{"formula": "InF3(01-12)", "case": "reaction In(SCH3)2* + F* → In vacancy + InF(SCH3)2(g) at a top In atom (originally bonded to 6 F), 1.17 nm² slab cell", "xc": "ωB97M-V//r2SCAN+rVV10", "remark": "not checked against measurements", "desorption energy of the etch product [eV]": 4.26}
{"formula": "ScAl", "sg": "Pm-3m", "case": "dissolved Ta, rich limits set by the pure elements or spontaneous vacancies, ignoring other compounds", "xc": "PBEsol on r2SCAN geometries", "remark": "the same calculation in r2SCAN missed its lab check; this route is in doubt", "equilibrium activation energy of diffusion by Al vacancies, from its most stable site (Sc-rich) [eV]": 3.45, "equilibrium activation energy of diffusion by Al vacancies, from its most stable site (Al-rich) [eV]": 4.61}
{"formula": "reaction Ir(MeCp)(cod)* → Ir(cyclo[C(CH2)CHCHCHCH])(cod)* + H* on Ir(211)", "case": "cod: 1,5-cyclooctadiene", "xc": "harmonic transition-state theory on rev-vdW-DF2", "remark": "this method missed its lab check on barriers; an adsorbate's ring lies on the surface, and has nearly left its metal", "log10 of the forward rate constant in s⁻¹ (200 °C)": 8.8, "log10 of the forward rate constant in s⁻¹ (300 °C)": 9.5, "log10 of the forward rate constant in s⁻¹ (400 °C)": 10.0, "log10 of the backward rate constant in s⁻¹ (300 °C, per site at unit coverages)": 0.1}
{"formula": "the reaction Al(CH3)2Cl* → Al(CH3)2* + Cl* on Al/Ir-terminated IrAl(110) precovered with 2.9 CH2CHCH2 per nm²", "case": "1.02 nm² cell", "xc": "rev-vdW-DF2", "remark": "this method missed its lab check on clean surfaces' barriers; the layer rearranges into a higher form than its reference, and a lower one may exist; the clean surface's value is doubtful", "energy of the transition state less that on the clean surface, both relative to the gas [eV]": 0.91}
{"formula": "amorphous HfO2 with 6.7 F per nm²", "case": "surface Hf atom (bonded to 3 O and 4 F, and to N of the adsorbate; 2.7 Å below the adsorbate-free surface's top heavy atom) beside intact adsorbed N2, coverage 0.84 per nm²", "xc": "HSE06 ΔSCF on r2SCAN+rVV10 geometries", "remark": "its lab check passed, but had no case like this; one small patch, and a learned potential made the glass; the surface is metastable, as it has a lower form; less sure for a transition metal in a compound", "core-level Hf 4f7/2 binding-energy shift (relative to the substrate's own line) [eV]": 0.98}
{"formula": "a Si vacancy near the interface of Si4O5N2 on Si(001)", "case": "3.4 Å into the Si from interface 1, at a site bonded to 4 Si, Fermi level at the VBM of Si, against Si", "xc": "r²SCAN", "remark": "one site in one model; a nearby site is lower; a lower state of another sort isn't counted; a broken-symmetry spin state; not checked against measurements", "formation energy (charge 0) [eV]": 4.13}
{"formula": "gas-phase protolysis ScCp2Cl + HCOOH → Sc(HCOO)Cp2 + HCl", "xc": "transition-state theory with Eckart tunneling on PW6B95-D3(BJ)//ωB97X-D3(BJ)", "remark": "the same calculation in ωB97M-V missed its lab check on rates; overstated, as the saddle lies below the reactants", "log10 of the rate constant in cm³ molecule⁻¹ s⁻¹ (100 °C, high-pressure limit)": -12.2, "log10 of the rate constant in cm³ molecule⁻¹ s⁻¹ (200 °C, high-pressure limit)": -12.9, "log10 of the rate constant in cm³ molecule⁻¹ s⁻¹ (300 °C, high-pressure limit)": -13.3, "log10 of the rate constant in cm³ molecule⁻¹ s⁻¹ (400 °C, high-pressure limit)": -13.5}
{"formula": "IrSi", "sg": "Pnma, No. 62", "case": "freestanding 3.14 nm (001) film, 40-atomic-layer slab, Si-terminated on both sides, unrelaxed spacing of 0.89 Å to the subsurface Ir layer", "xc": "PBEsol on rescaled r2SCAN geometries", "remark": "not checked against measurements", "excess energy over the bulk crystal (0 K) [eV/atom]": 0.139, "excess energy per nominal surface area (0 K) [J/m²]": 2.48}
{"formula": "the reaction cyclo[C(CH2)CCHCHCH]* → cyclo[C(CH2)CCCHCH]* + H* on Al-terminated D023-ZrAl3(110)", "xc": "RPBE//rev-vdW-DF2", "remark": "not checked against measurements", "reaction energy (each species adsorbed separately) [eV]": -0.11}
{"formula": "a-Ga-Zn-O (cation ratio Ga:Zn = 5:1)", "case": "O atom (bonded to 4 Ga at 1.87 to 2.23 Å), quenched sample no. 8, free of defects", "xc": "LAK on r2SCAN geometries", "remark": "such values missed their lab check; a learned potential made the glass", "quadrupole coupling C_Q of ¹⁷O [MHz]": 4.18}
{"formula": "(111) face of bare silver", "case": "ordered monolayer of the amine C8H19N (R-NH2 → RNH2*, R = octyl)", "xc": "r2SCAN+rVV10 on rev-vdW-DF2 geometries", "remark": "this kind of calculation missed its lab check; at one density or more, not every molecule is bonded to the surface", "packing density with the lowest energy per molecule (out of 3.97, 4.63 and 5.56) [molecules/nm²]": 5.56}
{"formula": "amorphous In-Ga-Zn oxide (In:Ga:Zn = 5:1:3)", "case": "H atom (neighbours Zn at 1.66 Å (which has 3 O), Zn at 1.77 Å (4 O); nearest O at 2.76 and 2.82 Å) at an O vacancy holding one H (charge -1; as H on metal; the missing O was bonded to 2 In and 2 Zn; nearest metals Zn at 1.7 Å, Zn at 2.0 Å, In at 2.3 Å, In at 2.4 Å and Ga at 3.5 Å)", "xc": "HSE06 on r2SCAN geometries", "remark": "such values missed their lab check, which had only other elements; a learned potential made the glass; it may ionize in a larger cell; metals trap two of the electrons, and in HSE06 such forms are almost never as stable as charge +1", "quadrupole coupling C_Q of ²H [MHz]": 0.062, "field-gradient asymmetry η": 0.35}
{"formula": "pristine MgO (100) facet", "case": "Cl atom (in Cl3Ti; bonded to Ti, and to Mg of the surface) of the adsorbed product of the step TiCl4 → TiCl3* + Cl*, surface coverage 0.71 nm⁻²", "xc": "r2SCAN ΔSCF on r2SCAN+rVV10 geometries", "remark": "its lab check passed, but had no case like this; the product may have lower forms", "core-level Cl 2p3/2 binding energy (from the vacuum level of the adsorbate-free surface, calibrated to one measured line) [eV]": 202.52}
{"formula": "CoCp2 adsorbed on α-cristobalite SiO2(101) with 4.9 F per nm²", "case": "molecular adsorption, coverage 0.61 nm⁻²", "xc": "r2SCAN+rVV10", "shortest nonbonded distance from adsorbate H to surface Si [Å]": 2.95, "largest change in Co-C bond length on adsorption [Å]": 0.068, "largest change in C-C bond length on adsorption [Å]": -0.031}
{"formula": "a-Ga-Zn-O (cation ratio Ga:Zn = 1:2)", "case": "Zn atom (bonded to 4 O; 3.53 Å from the defect) at an O vacancy (charge 0; the missing O was bonded to 1 Ga and 2 Zn; nearest metals Zn at 1.3 Å, Ga at 1.6 Å, Zn at 1.7 Å, Zn at 3.4 Å and Ga at 3.5 Å)", "xc": "HSE06 on r2SCAN geometries", "remark": "such values missed their lab check; a learned potential made the glass", "quadrupole coupling C_Q of ⁶⁷Zn [MHz]": 17.6}
{"formula": "amorphous 2:1:3 indium-gallium-zinc oxide", "case": "O atom (bonded to 1 In, 1 Ga and 2 Zn; 3.03 Å from the defect) at an O vacancy with one H 2.2 Å away (charge -1; as H on metal; the missing O was bonded to 1 Ga and 2 Zn; the metals nearest to the vacant site are In at 1.6 Å, In at 1.8 Å, Ga at 2.5 Å, Zn at 2.6 Å and Zn at 3.2 Å)", "xc": "r²SCAN", "remark": "such values missed their lab check; a learned potential made the glass; the structure isn't a minimum in HSE06; metals trap two of the electrons, and in HSE06 such forms are almost never as stable as charge +1; includes a lasting rearrangement of the glass", "quadrupole coupling C_Q of ¹⁷O [MHz]": 2.65, "field-gradient asymmetry η": 0.55}